First-principles data

| formula | system | theory | remark | one third of the trace of the 33S hyperfine tensor A, atom with the most spin, charge state +3 [MHz] |
|---|---|---|---|---|
| an O vacancy with added S near the interface of amorphous Al2O3 on amorphous InGaZnO4 | 5.1 Å into the amorphous Al2O3 from interface 1 | HSE06 | one site in one model; this method missed its lab check | 33.0 |
| V_O with added S near the a-Al2O3/a-In3GaZn2O8 interface | 0.4 Å into the amorphous In3GaZn2O8 from interface 1 | HSE06 | one site in one model; the passivant doesn't stay bonded at the defect; this method missed its lab check | 17.4 |